First-principles data

1. GaAs [F-43m, No. 216], ordered alloy with silicon at a site fraction x = 1/8 on the gallium sublattice, neutral Ga7SiAs8 cell of symmetry F-43m, in shear on (111) along [11-2], other stresses relaxed: DFT-r2SCAN Ga-As bond length (most elongated bond of this type) under a shear strain of 0% 2.478 Å, Ga-As bond length (most elongated bond of this type) under a shear strain of 1.4% 2.476 Å, Ga-As bond length (most elongated bond of this type) under a shear strain of 3.5% 2.471 Å, Ga-As bond length (most elongated bond of this type) under a shear strain of 7% 2.467 Å, Ga-As bond length (most elongated bond of this type) under a shear strain of 10.5% 2.465 Å, Ga-As bond length (most elongated bond of this type) under a shear strain of 14% 2.470 Å